rev-vdW-DF2 run on surface reaction SiClF_ads → SiCl_ads + F_ads on C54-type TiSi₂(131) terminated by both Si and Ti atoms (axis convention a < b < c) (remark: not checked against measurements) finished: reaction energy (each species adsorbed separately) = -0.26 eV
harmonic transition-state theory on rev-vdW-DF2 run on the reaction Ti(N(CH3)2)2Cl2* + AlH2* → Ti(N(CH3)2)2Cl* + AlH2Cl* on Al-terminated γ-TiAl(110) (remark: this method missed its lab check on barriers) finished: log10 of the forward rate constant in s⁻¹ (200 °C, per site at unit coverages) = 7.1, log10 of the forward rate constant in s⁻¹ (300 °C, per site at unit coverages) = 8.1, log10 of the forward rate constant in s⁻¹ (400 °C, per site at unit coverages) = 8.8
rev-vdW-DF2 run on cyclo[C(CH₂CH₃)(SiI₃)CHCHCHCH]* dissociation to (EtCp)* and SiI₃* over Si-terminated IrSi(011) (indexed with b < a < c) (remark: not checked against measurements) finished: reaction energy (each species adsorbed separately) = -1.40 eV
scalar-relativistic ωB97M-V run on isolated Cl⁰–W⁰ atom pair, lowest electronic state found, relative to the separated-atom limit (remark: not checked against measurements; lacks spin-orbit coupling, which matters here) finished: interaction energy (1.6 Å apart) = 5.569 eV, interaction energy (1.8 Å apart) = -0.788 eV, interaction energy (2 Å apart) = -3.334 eV